When monoclinic Na₃PaCl₇ (space group #8) is calculated with r²SCAN+rVV10 shifted to the HSE06 gap, the refractive index n (λ → ∞) is 1.67, the optical dielectric constant is 2.78, the refractive index at 589 nm is 1.69, the long-wavelength birefringence is 0.018, the refractive-index anisotropy at 589 nm is 0.021 and the V_d is 44.
When Gd2Cu2O2SeS (space group P4mm) is calculated with r²SCAN shifted to the HSE06 gap, the refractive index n (λ → ∞) is 2.58, the optical dielectric constant is 6.66, the refractive index at 589 nm is 2.76, the long-wavelength birefringence is 0.095, the refractive-index anisotropy at 589 nm is 0.139 and the optical absorption edge at 1 μm⁻¹ (direct transitions only) is 2.66 eV.
We ran r²SCAN shifted to the HSE06 gap on α-aluminium trifluoride (space group #167) and found that its refractive index n (λ → ∞) is 1.37, its optical dielectric constant is 1.87, its refractive index at 589 nm is 1.37, its long-wavelength birefringence is 0.001, its refractive-index anisotropy at 589 nm is 0.001 and its V_d is 160. In the lab, AlF3 (R-3c) shows a refractive index of 1.38 (average index).
When trigonal RaMg₂Bi₂ (space group #164) is calculated with r²SCAN+rVV10 shifted to the HSE06 gap, the refractive index n (λ → ∞) is 3.32, the optical dielectric constant is 11.0, the refractive index at 589 nm is 4.27, the long-wavelength birefringence is 0.042, the refractive-index anisotropy at 589 nm is 0.401 and the optical absorption edge at 1 μm⁻¹ (direct transitions only) is 1.01 eV.